Formula & Symmetry & Method & Theoretical band gap [eV] \\
\hline
C11H13NO3 & P-1 & hybrid DFT (HSE06) & 4.0 \\